DFT results

Crystal; Space group; Theory; Calculated minimum direct energy gap [eV]
MgO6SnTi2; R-3; HSE06 hybrid DFT; 3.62